First-principles data

r²SCAN+rVV10 gives CaH2O7P2 (space group C2/c) an incompressibility of 53 GPa.

r²SCAN predicts that GeHTi2 (space group P63/mmc) has an incompressibility of 136 GPa.